Simulation summary

Compound  Space group  Case  Method  Remark  Result
gas-phase reaction of platinum acetylacetonate, Pt(acac)2, with atomic chlorine to form Pt(CH3C(O)CHC(CH2)O)(acac) and HCl  -  acac: acetylacetonate  ωB97X-D3(BJ)  -  Hirshfeld charge on the Pt in the first product 0.34 e; Cl-H distance (new bond in the second product) 1.28 Å; Cl-H Mayer bond order (new bond in the second product) 0.99; Hirshfeld charge on the Cl in the second product -0.13 e
the reaction Ni(acac)2* → Ni(acac)* + acac* on Al-terminated NiAl(100)  -  acac: acetylacetonate  rev-vdW-DF2  this method puts whole depositions too far uphill  reaction energy (each species adsorbed separately) -0.80 eV
aqueous cleavage of the Sn-O bond of Sn(CH3)(OH)2-OSn(OH)2CH3 (a cluster model of a tin-oxo resist) by acetic acid  -  extra explicit waters: 3, etchant: 1 M, path: new group binds to the metal first  PBE0-D3(BJ)/SMD//B3LYP-D4  this method missed its lab check; the change with temperature is unreliable; rough, as its top isn't a saddle; the metal has fewer neighbors than in many solids, so may react far more easily than its film; the metal may hold too few waters; ωB97M-V's barriers on metals are below measured ones; forms with a further bridge, which can be much lower, were left out  log10 of the Eyring rate per bond in s⁻¹ (80 °C, 1 mol/L of etchant) 8.5
MgZn7Se8  F-43m  Pt on Mg's site, an ordered alloy  DD-RSH-CAM  spin-orbit coupling matters here, and is left out; less sure for a partly filled d or f shell  transition level above valence band (+1/0) 0.94 eV; transition level below conduction band (+1/0) 2.26 eV; transition level above valence band (0/-1) 2.06 eV; transition level below conduction band (0/-1) 1.14 eV
O on N's site with added H near the interface of Al2O3 on GaN(0001)  -  4.1 Å into the GaN from interface 1, the Ga face, (0001), of GaN against Al2O3  HSE06 hybrid DFT  one site in one model; the passivant doesn't stay bonded at the defect; its depth differs with its charge; not checked against measurements  binding energy (positive if bound) relative to interstitial H 5.1 Å into the GaN (Fermi level at the VBM of GaN) 0.41 eV; binding energy (positive if bound) relative to interstitial H 5.1 Å into the GaN (Fermi level at mid-gap of GaN) 0.41 eV
amorphous Al3O3N  -  reaction Al-O + H2 → Al-H + H-O of one molecule with one Al-O bond, at one 1.79 Å bond picked as typical, with the attacked Al bonded to 2 O and 2 N, and the leaving O to 3 Al at angles of 119° and 139° to the bond, at the transition state  r2SCAN+rVV10  a learned potential made the glass; other bonds change too; the attacked bond doesn't fully break  Bader charge of the attacked Al 2.43 e; Bader charge of the leaving O -1.57 e; Bader charge of the molecule's attacking H -0.76 e; Bader charge of the transferred H 0.64 e
gas-phase ion-pair formation e⁻ + Ru(MeCp)H → Ru(MeCp)⁺ + H⁻ + e⁻  -  -  CCSD(T)//ωB97X-D3(BJ)  not checked against measurements; some of this molecule's thresholds have a large triples correction  thermochemical threshold energy at 0 K 8.10 eV
alpha-quartz silica  -  boron at the silicon position paired with tin at the silicon position, lowest-energy configuration for each charge state  HSE06 hybrid DFT  the supercell may bias an open shell's anisotropy; not checked against measurements  change in formation energy at a hydrostatic volume change of -1.5% (charge 0) -5 meV; change in formation energy at a hydrostatic volume change of +1.5% (charge 0) 10 meV; change in formation energy at -2% biaxial strain in the (001) plane (charge 0) -52 meV; change in formation energy at +2% biaxial strain in the (001) plane (charge 0) 62 meV; change in formation energy at -1% strain under uniaxial stress along [100] in the most favourable orientation (charge 0) -48 meV; change in formation energy at +1% strain under uniaxial stress along [100] in the most favourable orientation (charge 0) -18 meV
β-Si3N4(0001) with 6.0 NH2/nm² and 6.0 NH/nm²  -  band of the bend of NH bonded to two Si (one mode per cell) at the reacting site after the step N-HfCl(NH2)2* + NH3 → N-Hf(NH2)3* + HCl (earlier: HfCl4 binds at N-H and loses Cl as HCl, then NH3 replaces the grafted group's Cl with NH2, releasing HCl (twice)), lateral cell size 1.5 nm²  DFT (PBEsol)  not checked against measurements; the product may have lower forms; rough, from few k-points  infrared intensity (per cell, summed over both in-plane directions) 390 km/mol
ordered Ga0.5Al0.5Sb  No. 115  ruthenium at the aluminum position, chemically ordered alloy  r2SCAN+rVV10 with HSE06 band edges  -  zero phonon line (hole capture at charge 0) 0.57 eV; relaxation energy (hole capture at charge 0) 0.16 eV; mean phonon energy (hole capture at charge 0) 17 meV; lower bound on the Huang Rhys factor (hole capture at charge 0) 9.3; classical barrier to nonradiative capture (hole capture at charge 0) 0.27 eV; emission width at 300 K (hole capture at charge 0) 0.22 eV
amorphous indium-zinc oxide (1:3 In:Zn)  -  O atom (bonded to 3 In and 1 Zn; 2.36 Å from the defect) at an O vacancy (charge +2; the missing O was bonded to 2 In and 1 Zn; nearest metals In at 2.4 Å, In at 2.4 Å, Zn at 2.7 Å, Zn at 3.0 Å and Zn at 3.4 Å)  HSE06 on r2SCAN geometries  such values missed their lab check; a learned potential made the glass  quadrupole coupling C_Q of ¹⁷O 3.89 MHz
α-alumina  No. 167  interstitial cobalt, charge +2, spin 3/2, about Ci symmetry, nucleus: Al with 6 O at 1.81 to 2.08 Å, 2.84 Å from the atom with the most spin, mean of 2 alike  PBEsol on HSE06 geometries  -  quadrupole coupling eQVzz/h of ²⁷Al -2.60 MHz; net spin on the atom (in its Voronoi cell) 0.001 electrons
dissociation step *SiH(CH3)3 → *SiH(CH3)2 + *CH3 on Cl/Ru(0001) with 5.9 Cl atoms per nm² already on the surface  -  simulation cell of 1.02 nm² in the surface plane  r2SCAN+rVV10//rev-vdW-DF2  the same calculation in rev-vdW-DF2 missed its lab check on clean surfaces' barriers; the barrier may be too high, as the path starts above the reactants' lowest state; only an estimate, as no saddle converged; the clean surface's value is doubtful  energy of the transition state less that on the clean surface, both relative to the gas -0.25 eV
rhodium  No. 225  Cu randomly substituted for Rh, 2.9 defects per 100 lattice sites, static lattice, directionally averaged  LDA + Kubo-Greenwood on PBEsol geometries  -  residual resistivity 7.4 μΩ cm; residual resistivity per defect concentration 2.6 μΩ cm per % of sites
lone Ni adatom on bare wurtzite ZnO(10-10)  -  -  r2SCAN+rVV10  -  distance to the nearest O atom (at the easiest hop's saddle) 1.92 Å; height above the clean surface's outermost atom (at the easiest hop's saddle) 1.28 Å; Bader charge (at the easiest hop's saddle) 0.39 e; magnitude of its Hirshfeld spin moment (at the easiest hop's saddle) 1.69 μB
HBr on hydroxylated m-ZrO2(-111) (2.3 terminal OH, 2.3 bridging OH, 2.3 H2O per nm²)  -  not dissociated, surface concentration 0.75E14 cm-2  RPBE-D3//r2SCAN+rVV10  not checked against measurements; at best metastable, as a reacted form is lower in r2SCAN+rVV10  adsorption energy (negative if bound) -0.30 eV
dissociation of adsorbed Si3H8 into adsorbed SiH3SiH2 and SiH3 on Si-terminated CoSi2(111) with 9.0 preadsorbed Cl atoms per nm²  -  simulation cell of 1.12 nm² in the surface plane  harmonic transition-state theory on optB88-vdW//rev-vdW-DF2  the same calculation in rev-vdW-DF2 missed its lab check on clean surfaces' barriers; the surface itself rearranges; may include a further rebuilding of the surface; only an estimate, as no saddle converged  log10 of the forward rate constant in s⁻¹ (200 °C) -14.7; log10 of the forward rate constant in s⁻¹ (300 °C) -9.8; log10 of the forward rate constant in s⁻¹ (400 °C) -6.2; log10 of the reaction probability per collision from the gas (300 °C, if the layer doesn't block it) -21.8
tungsten  No. 229  ordered alloy with Y substituting for 1 of 16 W atoms, W15Y cell in Pm-3m, no net charge, uniaxial-stress tension in [100], other stress components zero  RPBE  -  true tensile stress (at 15% tensile strain) 23.9 GPa; true tensile stress (at 17.5% tensile strain) 23.2 GPa
antipolar orthorhombic (Pbca) HfO2 with Y on 12.5% of the cation sites, Ti on 6.25% of the cation sites and compensating vacancies on 3.12% of the O sites  -  stress-free, one quasi-random Hf26Y4Ti2O62 cell  HSE06 on r2SCAN+rVV10 geometries  not checked against measurements; the polar phase is strongly distorted  energy relative to the polar Pca21 phase -8.9 meV per formula unit
Al on Ga's site with added H near the interface of amorphous Al2O3 on β-Ga2O3(-201)  -  0.5 Å into the β-Ga2O3 from interface 1  r2SCAN meta-GGA  one site in one model; this method missed its lab check  O-H bond length (charge state +1) 0.976 Å; harmonic O-H stretch wavenumber (charge state +1) 3557 cm-1; anharmonic O-H stretch wavenumber (charge state +1) 3346 cm-1; harmonic O-D stretch wavenumber (charge state +1) 2589 cm-1; anharmonic O-D stretch wavenumber (charge state +1) 2478 cm-1
single adatom of W on Al(111) with one quarter of its top-layer sites taken by Mn  -  -  DFT (PBEsol)  the same calculation in r2SCAN+rVV10 missed its lab check on metal adatoms; the adatom is metastable, as it's lower once it enters or rearranges the surface; the adatom is partly embedded, or the surface buckles under it; the added element's arrangement is assumed  adsorption energy from the free atom (negative if bound) -7.150 eV
V2AlC  P63/mmc  Rh migration by the interstitial mechanism  r2SCAN meta-GGA  not checked against measurements  migration barrier (within the (001) plane) 0.26 eV; solution energy at the highest saddle (against bulk Rh) 2.32 eV
a-Y2O3  -  reaction Y-O + NH3 → Y-NH2 + H-O of one molecule with one Y-O bond, site: one bond selected for low TS energy, length: 2.12 Å, attacked Y neighbours: 5 O, leaving O neighbours: 4 Y, angles to the bond at O: 96°, 98°, 160°  rev-vdW-DF2 on r2SCAN+rVV10 geometries  barely checked against measurements; a learned potential made the glass; other bonds change too; probably about 0.2 eV too low, to judge by coupled cluster on molecules; the search is unsure in glasses with a metal; next to no barrier is left with zero-point energy; the attacked bond doesn't fully break  activation barrier (from the molecule's lowest state beside the bond) 0.12 eV
silicon  -  bismuth at a substitutional site paired with bismuth at a substitutional site, spin magnetic moments of 1 and 0 μB in charge states +1 and 0, respectively  r2SCAN + one-dimensional multiphonon theory with HSE06 coupling  one charge is never the lowest (negative U); it has rearranged away from the named sites; the pair isn't bound at some charges; one vibration describes it poorly; from an extrapolated curve; such values missed their lab check badly, and real capture can be far faster  direct multiphonon capture cross-section at 300 K (hole capture at charge 0) 5.8e-17 cm²
reaction Al(CH3CH(CH2)CH3)3I* → Al(CH3CH(CH2)CH3)2I* + CH3CH(CH2)CH3* on Al/Cu-terminated η2-CuAl(001) (axes b < c < a)  -  -  optB88-vdW//rev-vdW-DF2  the same calculation in rev-vdW-DF2 missed its lab check; no saddle was found on the path  energy of the proposed path's top above the adsorbed reactant 0.51 eV
polar orthorhombic (Pca21) HfO2 with Er on 6.25% of the cation sites and compensating vacancies on 1.56% of the O sites  -  (001) film at 0% biaxial strain, one quasi-random Hf30Er2O63 cell, uniform polarization reversal through the tetragonal structure  r2SCAN meta-GGA  not checked against measurements; the tetragonal structure is no minimum here, so the path may pass by others  switching barrier 70.9 meV per formula unit; energy of the reversed state relative to the start, with the dopants left in place 15.7 meV per formula unit; spontaneous polarization (half the charge switched along c) 47.6 μC/cm²
reaction Al(CH3)2Cl* → Al(CH3)Cl* + CH3* on the Al/Co termination of CoAl(110) precovered by CH3 at 6.6 per nm²  -  simulation cell of 0.91 nm² in the surface plane  harmonic transition-state theory on r2SCAN+rVV10//rev-vdW-DF2  the same calculation in rev-vdW-DF2 missed its lab check on clean surfaces' barriers; the layer rearranges into a higher form than its reference, and a lower one may exist; an adsorbed state may be short-lived; the barrier may be too high, as the path starts above the reactants' lowest state; the saddle has no imaginary mode on a rigid slab; the energy of spin polarization is rev-vdW-DF2's; the slab's lower magnetic state isn't used; may be too fast, as any rise to the separated fragments isn't counted  log10 of the forward rate constant in s⁻¹ (200 °C) 2.3; log10 of the forward rate constant in s⁻¹ (300 °C) 4.1; log10 of the forward rate constant in s⁻¹ (400 °C) 5.3
aluminum antimonide  No. 216  lattice Sb atom given an initial recoil energy, E_recoil = 24.8 eV, single run, T = 0 K, N = 144 atoms, CN = 4 (Al), PKA direction [-0.08 -1 -0.75], 33° off the PKA→Al bond vector, impact parameter b = 0.7 Å to Sb 4.3 Å ahead  RPBE on r2SCAN geometries  not checked against measurements  energy stored in the relaxed damage 3.17 eV
amorphous In-Zn oxide (In:Zn = 1:2)  -  O atom (bonded to 1 In and 3 Zn at 1.97 to 2.19 Å), defect-free, quenched sample 3  LAK on r2SCAN geometries  such values missed their lab check; a learned potential made the glass  quadrupole coupling C_Q of ¹⁷O -1.96 MHz
Ge–N bond cleavage in GeF3-NHGe(OH)3 (a cluster model of an oxidized germanium nitride surface) by OH⁻ in aqueous solution  -  associative attack at 1 molar etchant, with 3 more water molecules included explicitly  r2SCAN-D4/SMD//B3LYP-D4  this method missed its lab check; the change with temperature is unreliable  log10 of the Eyring rate per bond in s⁻¹ (80 °C, 1 mol/L of etchant) 8.7
a-InGaZnO4 at a low density of 4.75 g/cm³  -  O vacancy with two H 3.0 Å away (charge +1; as H2; the missing O was bonded to 1 Ga and 2 Zn; the metals nearest to the vacant site are Ga at 1.8 Å, Zn at 2.6 Å, Zn at 2.8 Å, In at 3.1 Å and Ga at 3.7 Å)  LAK on r2SCAN geometries  not checked against measurements; a learned potential made the glass; the structure isn't a minimum in HSE06; this form is never the stable one in HSE06  standard deviation of the whole ESR pattern from In, Ga and H hyperfine splittings 121.1 mT; standard deviation of the whole ESR pattern from In, Ga and H hyperfine splittings (without the nucleus that adds most) 3.9 mT; participation ratio of the spin (as a share of a cell of about 170 atoms) 0.025
interstitial H near the Al2O3/Al0.25Ga0.75N(0001) interface  -  N-face (000-1) Al0.25Ga0.75N against a-Al2O3, interface 2, 2.1 Å into the amorphous side, neighbours 1 O (charge +1) or 2 Al (charge -1)  r2SCAN meta-GGA  one site in one model; one charge is only metastable; the same calculation in HSE06 missed its lab check  transition level above valence band of Al0.25Ga0.75N (+1/0) 3.58 eV